Simulation summary

According to LDA, Sc₄AlN₅ [R3̄m] (+1% equibiaxial strain in (0001)) has an energy relative to the unstrained cell of 3.375 meV/atom and a mean in-plane stress, positive in tension of 5.148 GPa.
At the PBE level, GdInGa₂O₆ [Cm] shows a volume of 13 Å³/atom.
At the PBEsol level, Sc₂Te₃ [C2/c] (+2% equibiaxial strain in (001)) shows a lowest optical phonon at the zone centre (negative if imaginary) of 64.41 cm⁻¹.
At the SevenNet-0 (machine-learned potential) level, PbBi [P-6m2] shows a volume of 32 Å³/atom.
According to PBE, GeTiO₄ [Cmmm] has a volume of 10 Å³/atom.
According to HSE06@PBE, B4 ZnO (-0.75% equibiaxial strain in (0001)) has a calculated smallest direct gap of 2.577 eV. When unstrained ZnO (wurtzite, P63mc) is measured, the band gap is 3.37 eV.
At the PBEsol level, WMoO₆ [P4cc] (under biaxial strain of +1% in the (001) plane, other dimensions fixed) shows an energy relative to the unstrained cell of 0.523 meV/atom and a mean in-plane stress, positive in tension of 1.369 GPa.
According to PBE, α-NaS (under biaxial strain of +2% in the (0001) plane, other dimensions fixed) has a mean distance to the nearest neighbour of 2.546 Å, a shortest distance from Na to its first shell of neighbours of 2.905 Å and a longest distance from Na to its first shell of neighbours of 2.999 Å.